Formula & Case & Method & Remark & IAO partial charge on N (charge state +3) [e] \\
\hline
O vacancy with added N near the amorphous Al$_{2}$O$_{3}$/amorphous InGa$_{3}$Zn$_{2}$O$_{8}$ interface & 1.1 Å from interface 1 on the amorphous InGa$_{3}$Zn$_{2}$O$_{8}$ side & DFT-HSE06 & one site in one model & -0.10 \\